DFT results

| Crystal | Case | Theory | Remark | Isotropic hyperfine interaction with the indium-115 nucleus [MHz] | Principal hyperfine parameter A$_{ii}$ of ¹¹⁵In (smallest in magnitude) [MHz] | Second-strongest principal hyperfine coupling to the indium-115 nucleus [MHz] | Largest-magnitude eigenvalue of the In-115 hyperfine matrix [MHz] |
|---|---|---|---|---|---|---|---|
| a-In–Ga–Zn–O with cation ratio In:Ga:Zn = 10:1:1 | In atom (neighbours O at 2.08, 2.14, 2.17, 2.21, 2.27 and 2.31 Å; nearest metal In at 3.21 Å; 4.69 Å from the defect) at an O vacancy (charge +1; the missing O was bonded to 4 In; nearest metals In at 2.2 Å, In at 2.2 Å, In at 2.3 Å, In at 2.3 Å and In at 3.4 Å) | r²SCAN | not checked against measurements; a learned potential made the glass; it may ionize in a larger cell; this method's Ga and In couplings were 30 to 70% too small in two measured radicals; the isotropic part lacks core polarization; this form is never the stable one in HSE06 | 170 | 167 | 167 | 176 |
| amorphous In-Ga-Zn oxide (In:Ga:Zn = 3:2:1) | In atom (neighbours O at 2.07, 2.13, 2.26 and 2.29 Å; nearest metal Zn at 2.93 Å; 1.61 Å from the defect) with the most spin in its sphere at an O vacancy (charge +1; the missing O was bonded to 3 In and 1 Ga; nearest metals In at 1.6 Å, Ga at 2.0 Å, In at 2.5 Å, In at 2.7 Å and Zn at 3.3 Å) | r²SCAN | not checked against measurements; a learned potential made the glass; it may ionize in a larger cell; this method's Ga and In couplings were 30 to 70% too small in two measured radicals; the isotropic part lacks core polarization; this form is never the stable one in HSE06 | 2773 | 2750 | 2752 | 2816 |
| a-In–Ga–Zn–O with cation ratio In:Ga:Zn = 1:1:2 | In atom (neighbours O at 2.14, 2.14, 2.21 and 2.27 Å; nearest metal In at 3.40 Å; 2.09 Å from the defect) with the most spin in its sphere at an O vacancy holding two H (charge +1; as H2; the missing O was bonded to 2 In and 2 Zn; nearest metals In at 2.1 Å, Zn at 2.3 Å, In at 2.6 Å, Zn at 3.0 Å and Ga at 3.4 Å) | LAK on r2SCAN geometries | not checked against measurements; a learned potential made the glass; it may ionize in a larger cell; the isotropic part lacks core polarization; this form is never the stable one in HSE06 | 5650 | 5558 | 5563 | 5828 |
| amorphous InGaZnO4 (cooled at 270 K/ps) | In atom (neighbours O at 2.02, 2.04, 2.24, 2.26 and 2.37 Å; nearest metal Ga at 2.91 Å; 2.26 Å from the defect) at an O vacancy (charge +1; the missing O was bonded to 2 In and 2 Zn; nearest metals Zn at 1.9 Å, In at 2.2 Å, In at 2.3 Å, Zn at 2.5 Å and Zn at 3.2 Å) | r²SCAN | not checked against measurements; a learned potential made the glass; this method's Ga and In couplings were 30 to 70% too small in two measured radicals; the isotropic part lacks core polarization; this form is never the stable one in HSE06 | 288 | 271 | 274 | 320 |
| a-InGaO (In:Ga = 2:1) | In atom (neighbours O at 2.14, 2.15, 2.17, 2.19 and 2.21 Å; nearest metal Ga at 3.31 Å; 4.74 Å from the defect) at an O vacancy (charge +1; the missing O was bonded to 3 In; nearest metals In at 1.9 Å, In at 2.1 Å, In at 2.3 Å, In at 3.4 Å and In at 3.4 Å) | LAK on r2SCAN geometries | not checked against measurements; a learned potential made the glass; the isotropic part lacks core polarization; this form is never the stable one in HSE06 | 142 | 138 | 139 | 151 |
| a-In–Ga–Zn–O with cation ratio In:Ga:Zn = 4:2:3 | In atom (neighbours O at 2.11, 2.12, 2.19, 2.21, 2.25 and 2.44 Å; nearest metal Ga at 3.10 Å; 4.38 Å from the defect) at an O vacancy (charge +1; the missing O was bonded to 1 In, 1 Ga and 1 Zn; nearest metals Ga at 1.7 Å, In at 2.3 Å, Zn at 2.4 Å, In at 2.9 Å and Zn at 3.2 Å) | LAK on r2SCAN geometries | not checked against measurements; a learned potential made the glass; it may ionize in a larger cell; the isotropic part lacks core polarization; this form is never the stable one in HSE06 | 42.8 | 42.0 | 42.1 | 44.4 |
| a-In–Ga–Zn–O with cation ratio In:Ga:Zn = 1:4:1 | In atom (neighbours O at 2.09, 2.13, 2.15, 2.20 and 2.28 Å; nearest metal Zn at 3.10 Å; 7.05 Å from the defect) at an O vacancy holding one H (charge 0; as H on metal; the missing O was bonded to 1 In and 3 Ga; nearest metals Ga at 1.8 Å, Ga at 2.0 Å, Ga at 2.4 Å, In at 2.5 Å and Ga at 3.3 Å) | r²SCAN | not checked against measurements; a learned potential made the glass; this method's Ga and In couplings were 30 to 70% too small in two measured radicals; the isotropic part lacks core polarization; this form is never the stable one in HSE06 | 158 | 154 | 155 | 165 |
| a-In–Ga–Zn–O with cation ratio In:Ga:Zn = 1:3:2 | In atom (neighbours O at 2.03, 2.16, 2.28 and 2.40 Å; nearest metal Ga at 3.04 Å; 1.73 Å from the defect) with the most spin in its sphere at an O vacancy holding one H (charge 0; as H on metal; the missing O was bonded to 2 In and 1 Ga; nearest metals In at 1.7 Å, In at 2.0 Å, Ga at 2.2 Å, Zn at 3.4 Å and Zn at 3.5 Å) | LAK on r2SCAN geometries | not checked against measurements; a learned potential made the glass; the isotropic part lacks core polarization; this form is never the stable one in HSE06 | 4722 | 4624 | 4627 | 4915 |